Relaxed structures from a DFT study of La on Hf's site next to interstitial Li in HfO2 (P21/c)

They can include metastable forms, forms that only their symmetry keeps from distorting, and reference structures, such as a clean host or a free molecule. Many lattices were held, and may come from another functional. Learned potentials proposed many of the starting structures, and made any amorphous part.

A supercell with the defect (47 Hf, 1 La, 1 Li and 96 O atoms), relaxed in r2SCAN:
145
Lattice="-4.2489 10.3633 -5.2169 4.2489 10.3633 5.2169 11.0918 -5.1816 -5.2374" pbc="T T T"
Hf 7.726 5.395 -8.929
O 6.158 6.516 -7.957
O 6.649 3.851 -7.72
O 6.616 9.012 -7.701
O 8.529 11.315 -7.075
O 8.445 0.876 -7.041
O 3.352 6.024 -7.008
O 8.48 6.069 -7.047
Hf 5.076 4.959 -6.751
Hf 5.046 10.14 -6.714
Hf 7.288 2.39 -6.316
Hf 2.182 7.548 -6.313
Hf 7.296 7.548 -6.311
O 3.915 3.427 -6.06
O 3.917 8.602 -6.058
O 9.027 -1.717 -6.023
O 8.999 3.488 -6.035
O -1.189 8.657 -6.014
O 8.993 8.664 -6.028
O 10.675 1.272 -5.363
O 5.737 6.434 -5.352
O 10.829 6.445 -5.352
O 10.84 -3.896 -5.344
O 5.728 1.253 -5.345
O 0.632 6.429 -5.323
O 0.618 11.607 -5.333
O 5.728 11.612 -5.323
O 10.834 11.627 -5.316
O 6.213 3.927 -5.126
O 1.128 9.1 -5.121
O 6.22 9.106 -5.123
O 8.008 1.759 -4.398
O 2.934 6.907 -4.411
O 8.049 6.908 -4.431
O -2.169 12.057 -4.446
O 2.936 12.094 -4.415
O 8.039 12.086 -4.422
Hf 4.653 2.777 -4.166
Hf 9.754 2.811 -4.16
Hf 9.763 8.002 -4.15
Hf 9.752 -2.377 -4.144
Hf -0.46 8.002 -4.146
Hf 4.656 7.984 -4.147
Hf -0.46 13.159 -4.12
Hf 4.668 13.152 -4.136
Hf 9.768 13.171 -4.139
Hf 6.871 0.219 -3.707
Hf 1.776 5.384 -3.72
Hf 6.891 5.396 -3.731
Hf 11.947 5.437 -3.69
Hf 1.761 10.581 -3.711
Hf 6.866 10.568 -3.704
Hf 11.966 10.588 -3.716
Hf 6.871 15.759 -3.699
Hf 11.854 0.196 -3.572
O 3.506 4.297 -3.459
O 3.509 9.537 -3.492
O 8.617 -0.828 -3.438
O 8.606 4.335 -3.441
O -1.666 9.479 -3.409
O 8.591 9.498 -3.43
O 3.509 14.657 -3.416
O 8.597 14.693 -3.442
O 5.316 6.5 -2.763
O 5.303 1.331 -2.731
O 10.374 1.361 -2.677
O 0.2 6.517 -2.729
O 10.381 6.546 -2.719
O 0.171 11.684 -2.727
O 5.301 11.688 -2.722
O 10.396 11.705 -2.727
O 5.315 16.877 -2.724
O 5.8 -1.339 -2.509
O 5.838 3.822 -2.53
O 0.692 3.867 -2.47
O 10.904 3.858 -2.513
O 5.793 9.004 -2.545
O 10.909 9.044 -2.516
O 0.638 9.05 -2.543
O 0.68 14.164 -2.508
O 5.811 14.197 -2.508
O 7.589 0.834 -1.784
O 2.544 0.901 -1.834
O 2.535 6.018 -1.846
O 7.621 6.04 -1.825
O 12.684 6.09 -1.758
O 2.5 11.243 -1.821
O 7.604 11.209 -1.809
O 2.602 16.45 -1.808
Hf 4.345 4.942 -1.598
Hf 4.235 -0.216 -1.539
Hf -0.942 4.977 -1.524
Hf 9.331 4.971 -1.534
Hf 4.222 10.131 -1.548
Hf -0.904 10.159 -1.53
Hf 9.333 10.152 -1.536
Hf -0.868 15.313 -1.513
Hf 4.247 15.322 -1.516
Hf 1.256 7.573 -1.163
Hf 1.322 2.316 -1.114
Hf 6.446 2.363 -1.084
Hf 11.539 2.405 -1.072
Hf 6.465 7.566 -1.104
Hf 11.524 7.58 -1.085
Hf 1.333 12.727 -1.089
Hf 6.427 12.717 -1.092
Hf 1.349 17.913 -1.068
O 2.952 8.655 -0.995
O 8.171 3.447 -0.823
O 3.035 3.508 -0.812
O 13.27 3.465 -0.825
O 8.203 8.612 -0.831
O 3.045 13.829 -0.81
Li 1.941 4.923 -0.495
O 5.017 6.306 -0.186
O 9.986 6.432 -0.111
O 4.831 11.63 -0.11
O 5.446 9.164 0.007
O 5.369 3.862 0.104
O 10.477 3.923 0.103
O 0.301 3.967 0.112
O 0.257 9.095 0.102
O 10.479 9.121 0.108
O 0.237 14.298 0.104
O 5.368 14.274 0.114
O 0.229 19.475 0.148
O 1.907 6.586 0.565
O 7.197 6.914 0.812
O 12.278 6.942 0.837
O 2.032 12.138 0.825
O 7.178 12.065 0.786
O 2.077 17.263 0.811
La 3.7 7.884 1.132
Hf 8.908 7.986 1.087
Hf 3.778 13.172 1.086
Hf 6.066 5.362 1.522
Hf 5.991 10.554 1.503
O 2.572 4.283 1.823
O 7.731 9.493 1.789
O 2.61 14.695 1.799
O 2.563 9.675 1.86
O 4.439 11.716 2.503
O 4.572 6.36 2.637
O 4.99 9.103 2.834
Hf 3.332 10.176 3.715
